Simulation summary

Compound, Space group, System, Functional, Result
orthorhombic ordered In₀.₂Al₀.₈Sb, No. 44, -, r²SCAN, volume 31 Å³ per atom
triclinic Pd₂Ni₁₃, No. 2, aluminum at an interstitial site, r²SCAN, binding energy of one added Al atom 0.63 eV; voltage for one added Al atom 0.21 V; volume that one added Al atom takes up 15.3 Å³; change of the cell's net moment with one Al atom added -1.44 μB
NiAl8Si7O28, P1, -, r²SCAN, shear modulus 80 GPa; Young's modulus 201 GPa
tetragonal GaZnNi, No. 131, -, r²SCAN+rVV10, net magnetic moment 0.0 μB per atom